Calculated properties

Co2Ag2Ru (space group I4mm) by PET-OMat-S (machine-learned potential) => C44 61.27 GPa, Hill-averaged Poisson ratio 0.332, longitudinal acoustic velocity (polycrystalline average) 4.565 km/s, shear sound speed (polycrystalline) 2.288 km/s, θD^el 315.5 K
La2IrIn8 (space group P4/mmm) by PBEsol => density of states N(E) averaged over approximately EF ± 0.4 eV 0.403 states/eV per atom
FeAl (space group R-3m) by RPA@PBEsol (remark: not the ground state; doubtful: it includes the strain energy of another functional's geometry) => relative energy E_rel (reference: Pnma structure) 82.55 meV per atom
Ag2Zn3Tl3 (space group R32) by LDA => formation energy from the elements 0.23 eV/atom